DFT results

Al1 As6 Ga1 In4 (C222), Sn replacing In (site 1 of 2), 1 of 8 replaced; DFT-LDA (remark: doubtful: it includes the strain energy of another functional's geometry); substitutional energy 0.84 eV
Ga1 In1 Sn2 (P4/mmm), Tl replacing In, 1 of 8 replaced; DFT-LDA (remark: doubtful: it includes the strain energy of another functional's geometry); substitutional energy 0.51 eV
delafossite PdCoO2 (R-3m), Zr replacing Pd, 1 of 7 replaced; hybrid DFT (HSE06); substitutional energy -3.39 eV
B4 Ti3 (C2/m), Al replacing B (3-fold site), 1 of 20 replaced; MACE-MPA-0 (machine-learned potential); substitutional energy 4.25 eV
SrCaZnAs2 (Cmc21), Si substituting for As (6-fold site), 1 in 12; DFT (r2SCAN); substitutional energy 2.47 eV
Mg2HfIn (P4/mmm), W substituting for Hf, 1 in 8; DFT (r2SCAN); substitutional energy 2.17 eV
α-SnS (Pnma), As replacing Sn, 1 of 16 replaced; DFT (PBEsol) (remark: doubtful: it relaxed to a cell whose proportions differ from the given one's by over 8%); substitutional energy 1.47 eV
Li2 Sb1 (P-62c), Ga replacing Sb (11-fold site), 1 of 12 replaced; DFT-LDA (remark: doubtful: it includes the strain energy of another functional's geometry); substitutional energy 1.87 eV
Al1 Ga1 P2 (C2), Hg replacing Al (site 2 of 3), 1 of 9 replaced; r²SCAN+SOC (remark: doubtful: it includes the strain energy of another functional's geometry); substitutional energy 2.57 eV
Ga4 Ir1 La2 Pt3 (C222), In replacing Ga (site 3 of 3), 1 of 12 replaced; r²SCAN+SOC (remark: doubtful: it includes the strain energy of another functional's geometry); substitutional energy 0.95 eV
Ir2 La3 (R-3), Y replacing La (14-fold site), 1 of 18 replaced; TM (remark: doubtful: it includes the strain energy of another functional's geometry); substitutional energy -0.27 eV
Mg1 Rh6 W1 (P4/mmm), Mo replacing W, 1 of 4 replaced; hybrid DFT (HSE06); substitutional energy 0.22 eV